Simulation summary

compound, system, theory, restoring force on the chlorine atom at t = 13.2 fs [eV/Å], restoring force on the chlorine atom at t = 26.4 fs [eV/Å], restoring force on the chlorine atom at t = 41.8 fs [eV/Å], restoring force on the chlorine atom at t = 63.8 fs [eV/Å], restoring force on the chlorine atom at t = 90.2 fs [eV/Å]
"Si0.5Ge0.5 (100) (2×1) dimer-reconstructed surface, one H per dimer atom, partly Cl-substituted (4.9 Cl/nm² in place of H)", "recoil ejection of Cl from the surface, single recoil event of 3.997 eV, outermost Cl knocked outward at 0° to the surface normal, 1 Cl-Ge bond to the substrate, 1.22 nm² supercell at 0 K", r2SCAN molecular dynamics, 2.27, 1.87, 1.40, 0.70, 0.33